{"formula": "KNa11BiNb3O16", "sg": "C2", "xc": "r²SCAN", "formation energy per atom [eV atom⁻¹]": -2.2}
{"formula": "KLa7Pt2Rh2Te6", "sg": "P-3m1", "xc": "r2SCAN+rVV10", "formation energy per atom [eV atom⁻¹]": -1.5}
{"formula": "LaC9", "sg": "P6/mmm", "xc": "r2SCAN+rVV10", "formation energy per atom [eV atom⁻¹]": -0.1}
{"formula": "GdCu8Cd3AlSn3Se4S12", "sg": "Pm", "xc": "r²SCAN", "formation energy per atom [eV atom⁻¹]": -0.7}